Formula, System, Theory, Remark, Result
"methylated amorphous SiO2 (a model of SiOCH), with 2.8 Si-CH3 and 1.4 OH per nm², carrying the product of Mo(CO)6 → Mo(CO)5* + CO", "H2 adsorbed, 1.45 nm² cell", transition-state theory on rev-vdW-DF2//r²SCAN+rVV10, not checked against measurements; one patch of a glass that a learned potential made; the slab may have a lower form, Arrhenius activation energy of molecular desorption (250 °C) 0.01 eV; log10 of the rate constant of molecular desorption in s⁻¹ (150 °C) 12.3; log10 of the rate constant of molecular desorption in s⁻¹ (250 °C) 12.4; log10 of the rate constant of molecular desorption in s⁻¹ (350 °C) 12.4; log10 of the rate constant of molecular desorption in s⁻¹ (450 °C) 12.4
clean Ru(10-10), "MoCl5 adsorbed, 0.92 nm² periodic slab model", rev-vdW-DF2//r²SCAN+rVV10, this method missed its lab check on desorption; its electronic state is in doubt; r2SCAN+rVV10's magnetism here may be an artefact, molecular adsorption energy (negative if bound) -6.97 eV
amorphous HfO2 surface with 6.7 F atoms per nm², "reaction F* + HfCl4 → Cl* + HfFCl3 at a full inhibitor layer of aniline (bound by aniline → aniline*; 3.3 per nm²), less one molecule per cell,, surface cell area 1.19 nm², p = 10 Pa", transition-state theory on ωB97M-V//r²SCAN+rVV10, not checked against measurements; one patch of a glass that a learned potential made; the slab has a lower form; with estimated vibrations, Arrhenius activation energy of the reaction from the adsorbed state (250 °C) 0.07 eV; log10 of the rate constant of the reaction from the adsorbed state in s⁻¹ (250 °C) 12.4; log10 of the reverse rate constant in s⁻¹ (250 °C) 3.4; Arrhenius activation energy of desorption of the gaseous product (250 °C) 2.20 eV; log10 of the rate constant of desorption of the gaseous product in s⁻¹ (250 °C) -3.0; log10 of the reaction probability per collision (250 °C) 0.0
bare Mo(110), "reaction [C6H17N2Si]* + Ru(tmm)(CO)3 → [C6H17N2Si]Ru(tmm)(CO)2* + CO (Ru(tmm)(CO)3 = tricarbonyl(trimethylenemethane)ruthenium) at a full inhibitor layer of bis(dimethylamino)dimethylsilane (bound by SiMe2(NMe2)2 → SiC6H17N2* + ½ H2; 2.0 per nm²), 1.54 nm² cell, gas at 10 Pa", transition-state theory on optB88-vdW//r²SCAN+rVV10, "not checked against measurements; an upper limit; from a constrained structure, not a true saddle; the true top may be higher; with estimated vibrations", log10 of the rate constant of the reaction from the adsorbed state in s⁻¹ (250 °C) -5.7
clean Cu(111), "reaction Ru(PhEt)(Et-chd) → Ru(PhEt)* + Et-chd* (Ru(PhEt)(Et-chd) = (1-ethyl-1,4-cyclohexadiene)(ethylbenzene)ruthenium) at a full inhibitor layer of acetylacetone (enol) (bound by Hacac → C5H7O2* + ½ H2; 2.7 per nm²), less one molecule per cell,, 1.48 nm² periodic slab model", optB88-vdW//r²SCAN+rVV10, "not checked against measurements; from a constrained structure, not a true saddle; the inhibitors move aside, over an unknown barrier; the top may be a constrained point on the way into the layer", "transition-state energy (relative to the separated reactants) -0.01 eV; shift of the transition-state energy by the inhibitor (inhibited less uninhibited surface, each at its best site) 0.17 eV"
"TiN(111), with a full layer of O in the places of the next N, and H on one O in three", "WCl5 adsorbed, 0.93 nm² cell", r²SCAN+rVV10, not checked against measurements; crowded by its periodic images; includes a surface proton's move; the adsorbed molecule is an ion, molecular adsorption energy (negative if bound) -1.60 eV
beta-Si3N4 (0001) with 6.0 OH and 6.0 NH groups per nm², "reaction O-H* + Mo(PhEt)2 → O-Mo(PhEt)(PhEt·H)* (Mo(PhEt)2 = bis(ethylbenzene)molybdenum), surface cell area 1.50 nm², p = 10 Pa", transition-state theory on rev-vdW-DF2//r²SCAN+rVV10, "this method missed its lab check on sticking probabilities; a lower path may exist; the product can fall back, so it assumes a further step that takes 1 s; the slab has a lower form", "log10 of the net rate per site in s⁻¹, ignoring competing reactions (150 °C) -14.2; log10 of the net rate per site in s⁻¹, ignoring competing reactions (250 °C) -14.4; log10 of the net rate per site in s⁻¹, ignoring competing reactions (350 °C) -14.5; log10 of the net rate per site in s⁻¹, ignoring competing reactions (450 °C) -14.6"
OH-terminated amorphous Al2O3 (7.2 OH nm⁻²), "MoO2Cl2 adsorbed on a full inhibitor layer of (dimethylamino)dimethyl(octyl)silane (bound by SiMe2(nOct)(NMe2) + H* → SiC10H23* + C2H7N; 2.7 per nm²), 1.11 nm² periodic slab model", transition-state theory on rev-vdW-DF2//r²SCAN+rVV10, not checked against measurements; one patch of a glass that a learned potential made; the slab has a lower form; with estimated vibrations, log10 of the rate constant of molecular desorption in s⁻¹ (250 °C) 12.2
"AlN(0001), with NH2 on three in four of the top Al atoms and NH3 on the rest, carrying the product of N-H* + Ru(acac)2(CO)2 → N-Ru(acac)(CO)2* + Hacac", "H2 adsorbed, surface cell area 1.00 nm², p = 10 Pa", transition-state theory on r²SCAN+rVV10, not checked against measurements; the polar slab has an unscreened field; the precursor's own reaction is doubtful, "log10 of the equilibrium fractional coverage by the intact molecule, ignoring reactions (250 °C) -8.0"
clean W(110), "reaction [C4H9S]* + LaCp3 → C5H5* + [C4H9S]La(C5H5)2 (LaCp3 = tris(cyclopentadienyl)lanthanum) at a full inhibitor layer of butanethiol (bound by BuSH → C4H9S* + ½ H2; 6.1 per nm²), less one molecule per cell,, surface cell area 1.48 nm², p = 10 Pa", transition-state theory on r²SCAN+rVV10, "not checked against measurements; from a constrained structure, not a true saddle; the reference layer relaxed to a lower form; with estimated vibrations", log10 of the prefactor of the reaction from the adsorbed state in s⁻¹ (250 °C) 11.0; log10 of the rate constant of the reaction from the adsorbed state in s⁻¹ (250 °C) -30.6